Computed values

Crystal	Space group	Method	net spin moment [μ_B/atom]
Ti4VGe3	I4/mcm	DFT-r2SCAN	0.0